Simulation summary

## LaMn2GeSi [I4mm]
GGA-PBEsol results
net magnetization: 0.70 μ_B/atom

## Ba3FeSn2O9 [P-3m1]
r²SCAN results
density of states within about 0.4 eV of the Fermi energy: 0.103 states/eV per atom
degree of spin polarisation around EF: 91.77 %
largest on-site spin moment: 3.461 μ_B

## rock-salt PbPo, neutral Pb-site vacancy, 32-site supercell, μ_Po at the Po-rich limit
r²SCAN results
E_form: 1.31 eV

## Sc6P2As3Sb [C2/m]
GGA-PBEsol results
Debye temperature (elastic): 415.1 K